Calculations on Cd₃Se₂Te₃Zn₂ (space group No. 44) with MS-B86bl yield an electron effective mass of 0.08 electron masses.
With vdW-DF3-opt1, we obtain for Cu₂Se₃Si (space group No. 36) an electron effective mass of 0.09 electron masses.
Calculations on a 2D form of GaGeSbSe (space group No. 156) (1L nanosheet) with HSE06+D3 yield an electron effective mass of 0.17 electron masses.
With DFT (r2SCAN), we obtain for Cs₄Rb₄Se₃Te (space group No. 107) an electron effective mass of 0.34 electron masses.
With rev-vdW-DF2, we obtain for a sheet of BiSbSeTe2 (space group R3m) (1 layer) an electron effective mass of 0.10 electron masses.
Calculations on Hf₂S₄Se₂Zr (space group No. 8) with HISS+SOC (remark: doubtful) yield an electron effective mass of 0.58 electron masses.
Calculations on As₂BaMnO₈ (space group No. 12) with DFT (r2SCAN) (remark: not the ground state; doubtful) yield an electron effective mass of 1.79 electron masses.
Calculations on SrZnO2 (space group Cmcm) with mBJ yield an electron effective mass of 0.42 electron masses.
Calculations on La3BiIn4O12 (space group Pm) with DFT (r2SCAN) yield an electron effective mass of 1.10 electron masses.
With PBEsol+D3(BJ), we obtain for Ga3Al3SbP2As3 (space group Cm) (remark: doubtful) an electron effective mass of 0.27 electron masses.
Calculations on CdK₂S₄Sn (space group No. 5) with DFT (LDA) yield an electron effective mass of 0.31 electron masses.
With SCAN, we obtain for Ca4BiAsO (space group Cmcm) an electron effective mass of 0.26 electron masses.
With r²SCAN+D3(BJ), we obtain for a 2D form of Se₂Te (space group No. 5) (1L nanosheet) (remark: doubtful) an electron effective mass of 0.45 electron masses.
Calculations on BaCa2MgSnSiO8 (space group P3) with hybrid DFT (HSE06) yield an electron effective mass of 0.49 electron masses.
With rVV10, we obtain for a 2D form of Hf₃S₄Se₄Ti (space group No. 8) (2-layer stack) (remark: doubtful: the gap is so narrow that the bands may be inverted) an electron effective mass of 0.47 electron masses.
Calculations on Br₂CsF₂Rb (space group No. 107) with HSEsol+SOC yield an electron effective mass of 1.17 electron masses.